{"compound": "[Cu(C2O4)2]³⁻(aq)", "system": "T-shaped, singlet, ligand bound by 3 carboxyl O; ligand, in any protonation state: oxalate", "method": "B3LYP-D4/C-PCM with 12 explicit outer waters", "average bond distance between Cu and the carboxyl O of the ligand [Å]": 2.044, "number of H-bonds donated to outer-shell waters": 0.00, "no. of H-bonds accepted from outer H₂O": 10}
{"compound": "neutral complex [Cu(C7H5O2)(H2O)] in water", "system": "linear, singlet, ligand bound by 1 carboxyl O; ligand, in any protonation state: benzoate", "method": "B3LYP-D4/C-PCM with 12 explicit outer waters", "average bond distance between Cu and the carboxyl O of the ligand [Å]": 1.878, "average Cu–Ow bond distance [Å]": 1.893, "number of H-bonds donated to outer-shell waters": 2, "no. of H-bonds accepted from outer H₂O": 4}
{"compound": "aqueous [Cu(C6H5O7)(H2O)3]⁻", "system": "octahedral, doublet, ligand bound by 1 alcohol OH and 2 carboxyl O, protonated at coordinated alcohol O; ligand, in any protonation state: citrate", "method": "B3LYP-D4/C-PCM with 12 explicit outer waters", "average bond distance between Cu and the carboxyl O of the ligand [Å]": 1.989, "mean bond length from Cu to the ligand's alcohol OH [Å]": 2.349, "average Cu–Ow bond distance [Å]": 2.145, "number of H-bonds donated to outer-shell waters": 6, "no. of H-bonds accepted from outer H₂O": 10}